When a neutral P antisite on the N site (P<sub>N</sub>) (site 5 of 7) in trigonal Ga<sub>6</sub>Al<sub>2</sub>N<sub>7</sub>P in P3m1 (48-site supercell, all Δμ = 0 relative to the elemental phases) is calculated with r2SCAN+D3(BJ) (remark: doubtful: it includes the strain energy of another functional's geometry), the E<sub>f</sub> is 2.31 eV.

We ran vdW-DF on Al substituting for Mg in MgYZn4 in P6/mmm (1 in 6) (remark: doubtful: it includes the strain energy of another functional's geometry) and found that its energy of substitution is 0.09 eV.